Calculated properties

| Compound | Space group | System | expt. | Method | Remark | Result |
|---|---|---|---|---|---|---|
| Hg6S5Te | P3m1, trigonal | - | - | Stillinger-Weber (force field) | - | shear modulus (Hill average) 20.82 GPa; Young's modulus (Hill average) 56.28 GPa; elastic constant C11 91.08 GPa; elastic constant C12 50.60 GPa; elastic constant C13 46.81 GPa; elastic constant C33 98.27 GPa |
| CsRbBr2 | R-3m, rhombohedral | - | - | PBE+D3 | - | shear modulus (Hill average) 5.53 GPa; Young's modulus (Hill average) 14.06 GPa; elastic constant C11 17.05 GPa; elastic constant C12 5.58 GPa; elastic constant C13 8.01 GPa |
| HfNbTiN3 | Imm2 | - | - | PET-OMat-S (machine-learned potential) | - | shear modulus (Hill average) 124.1 GPa; Young's modulus (Hill average) 322.4 GPa; Poisson's ratio (Hill average) 0.299; longitudinal speed of sound in a polycrystal 6.849 km/s; transverse speed of sound in a polycrystal 3.670 km/s; elastic Debye temperature 551.2 K |
| InNaO | P4/mmm, tetragonal | - | - | MACE-MPA-0 (machine-learned potential) | - | shear modulus (Hill average) 37.91 GPa; Young's modulus (Hill average) 94.33 GPa; highest zone-centre vibration of the computed cell 375.9 cm⁻¹ |
| In4GaYN6 | Cm | - | - | PET-MAD-S 1.6 (machine-learned potential) | - | shear modulus (Hill average) 53.22 GPa; Young's modulus (Hill average) 141.3 GPa; Poisson's ratio (Hill average) 0.328; longitudinal speed of sound in a polycrystal 5.706 km/s; transverse speed of sound in a polycrystal 2.889 km/s; elastic Debye temperature 388.9 K |
| Cs3Bi | Fm-3m, cubic | - | - | SevenNet-l3i5 (machine-learned potential) | - | shear modulus (Hill average) 6.76 GPa; Young's modulus (Hill average) 18.22 GPa; elastic constant C11 25.27 GPa; elastic constant C12 17.30 GPa; elastic constant C44 9.63 GPa; Poisson's ratio (Hill average) 0.348 |
| ST12 C | - | - | C (diamond, Fd-3m): shear modulus 535.7 GPa (isotropic polycrystal average), Young's modulus 1000 GPa (type IIa), Poisson's ratio 0.07 (CVD), Knoop hardness 8000 kgf/mm² (natural) | non-SCC DFTB (tight binding) | - | shear modulus (Hill average) 449.6 GPa; Young's modulus (Hill average) 970.2 GPa; energy relative to the R-3 structure 130.7 meV/atom; Poisson's ratio (Hill average) 0.079; Vickers hardness (empirical estimate) 67.89 GPa |
| Ag11CuSn4 | Amm2, orthorhombic | - | - | PET-OMat-S (machine-learned potential) | - | shear modulus (Hill average) 15.53 GPa; Young's modulus (Hill average) 43.51 GPa |
| LaSc2AlN4 | P2/m, monoclinic | - | - | PET-OMAD-S (machine-learned potential) | - | shear modulus (Hill average) 79.59 GPa; Young's modulus (Hill average) 204.4 GPa; Poisson's ratio (Hill average) 0.284; longitudinal speed of sound in a polycrystal 7.132 km/s; transverse speed of sound in a polycrystal 3.916 km/s; elastic Debye temperature 560.4 K |
| WC | P63mc | - | WC (P-6m2): shear modulus 262 GPa (298 K), Young's modulus 669 GPa (ceramic, 298 K, self-bonded sintered compact) | PET-MAD-S 1.6 (machine-learned potential) | - | shear modulus (Hill average) 36.81 GPa; Young's modulus (Hill average) 105.5 GPa; elastic constant C11 287.9 GPa; elastic constant C12 200.4 GPa; elastic constant C13 243.6 GPa; elastic constant C33 542.2 GPa |
| Al2NP | P3m1, trigonal | - | - | r2SCAN | doubtful | shear modulus (Hill average) 64.95 GPa; Young's modulus (Hill average) 165.7 GPa; elastic constant C11 202.2 GPa; elastic constant C12 84.40 GPa; elastic constant C13 66.30 GPa; elastic constant C33 275.9 GPa |
| MgS | F-43m, cubic | - | - | PBE+SOC | - | shear modulus (Hill average) 19.12 GPa; Young's modulus (Hill average) 51.20 GPa; elastic constant C11 67.28 GPa; elastic constant C12 45.80 GPa; elastic constant C44 28.12 GPa |
| KSbS2 | R-3m, rhombohedral | cell parameters taken from KYS2 | - | PET-MAD-S 1.6+D3(BJ) (machine-learned potential) | - | shear modulus (Hill average) 26.30 GPa; Young's modulus (Hill average) 65.91 GPa; elastic constant C11 83.20 GPa; elastic constant C12 23.93 GPa; elastic constant C13 29.43 GPa; elastic constant C33 68.73 GPa |
| Co2NI | P3m1, trigonal | - | - | PET-OMat-S (machine-learned potential) | - | shear modulus (Hill average) 25.12 GPa; Young's modulus (Hill average) 66.80 GPa; elastic constant C11 119.8 GPa; elastic constant C12 60.50 GPa; elastic constant C13 46.88 GPa; elastic constant C33 70.13 GPa |
| GaAl2As3 | P3m1, trigonal | - | - | SevenNet-0 (machine-learned potential) | - | shear modulus (Hill average) 31.60 GPa; Young's modulus (Hill average) 81.57 GPa; Poisson's ratio (Hill average) 0.290; Vickers hardness (empirical estimate) 4.772 GPa; longitudinal speed of sound in a polycrystal 5.117 km/s; transverse speed of sound in a polycrystal 2.780 km/s |
| WZ AlAs | - | cell parameters taken from GaAs | unstrained AlAs (F-43m): shear modulus 42.4 GPa, Young's modulus 116 GPa | PBE | - | shear modulus (Hill average) 38.56 GPa; Young's modulus (Hill average) 96.61 GPa; elastic constant C11 122.0 GPa; elastic constant C12 42.98 GPa; elastic constant C13 29.47 GPa |